Rb4Na2BiAs in C2/m, no. 12
functional: DFT (PBEsol)
average bond length from Bi to its 3 closest atoms: 3.311 angstrom
average bond length from As to its 3 closest atoms: 3.146 angstrom